Computed values

Q: What does r2SCAN give for a regular Si atom (as a self-trapping site) near the interface of SiO2 on Si3N4 (4-coordinated site (all N) in amorphous Si3N4, 2.4 Å away from interface 1) (remark: one site in one model; one charge is only metastable; the glass itself may hold the carrier; the same calculation in HSE06 missed its lab check)?
A: The transition level above valence band of amorphous Si3N4 (-1/-2) is 3.58 eV.